Within LAK on r²SCAN geometries, an H atom (neighbours In at 1.91 Å (which has 6 O), In at 2.14 Å (5 O), In at 2.40 Å (5 O); nearest O at 2.41 and 2.45 Å) at an O vacancy holding one H (charge +1; as H on metal; the missing O was bonded to 4 In; nearest metals In at 2.0 Å, In at 2.3 Å, In at 2.4 Å, In at 2.5 Å and In at 3.3 Å) in amorphous In-Ga oxide (In:Ga = 2:1) (remark: such values missed their lab check, which had only other elements; a learned potential made the glass; includes a lasting rearrangement of the glass) is found to have a quadrupole coupling C_Q of ²H of 0.032 MHz and a field-gradient asymmetry η of 0.85.